We ran r2SCAN on an In atom (bonded to 6 O; 3.60 Å from the defect) at interstitial H (charge -1; as H on metal; nearest metals Ga at 1.6 Å, Zn at 1.8 Å, Ga at 3.0 Å, Zn at 3.2 Å and Ga at 3.3 Å) in amorphous InGaZnO₄ with a low mass density of 5.24 g cm⁻³ (remark: such values missed their lab check, which had only other elements; a learned potential made the glass; usually not the lowest form at this charge; the sign means little, as η is near 1) and found that its QCC C_Q for In-115 is -144 MHz and its asymmetry parameter of the nuclear quadrupole interaction is 0.99.
When an In atom (bonded to 5 O; to 6 O without the defect; 2.50 Å from the defect) at an O vacancy holding one H (charge +1; as H on metal; the missing O was bonded to 3 In and 1 Ga; nearest metals In at 2.1 Å, In at 2.4 Å, In at 2.5 Å, Ga at 3.2 Å and Ga at 3.4 Å) in amorphous In-Ga oxide (In:Ga = 3:1) is calculated with HSE06 on r²SCAN geometries (remark: such values missed their lab check, which had only other elements; a learned potential made the glass; includes a lasting rearrangement of the glass; the sign means little, as η is near 1), the QCC C_Q for In-115 is 304 MHz.
When an In atom (bonded to 5 O; 3.87 Å from the defect) at an O vacancy holding one H (charge -1; as H on metal; the missing O was bonded to 2 In and 2 Zn; nearest metals Zn at 1.8 Å, In at 2.0 Å, In at 2.3 Å, Zn at 2.4 Å and Zn at 3.3 Å) in amorphous indium zinc oxide with an atomic In:Zn ratio of 1:3 is calculated with HSE06 on r²SCAN geometries (remark: such values missed their lab check, which had only other elements; a learned potential made the glass; it may ionize in a larger cell; metals trap two of the electrons, and in HSE06 such forms are almost never as stable as charge +1), the QCC C_Q for In-115 is 89 MHz.
When an In atom (bonded to 5 O; 2.95 Å from the defect) at interstitial H (charge -1; as H on metal; nearest metals Ga at 1.6 Å, In at 1.9 Å, Ga at 2.7 Å, In at 2.9 Å and Ga at 3.0 Å) in amorphous In-Ga oxide (In:Ga = 1:1) is calculated with r2SCAN (remark: such values missed their lab check, which had only other elements; a learned potential made the glass; usually not the lowest form at this charge), the QCC C_Q for In-115 is -175 MHz and the asymmetry parameter of the nuclear quadrupole interaction is 0.75.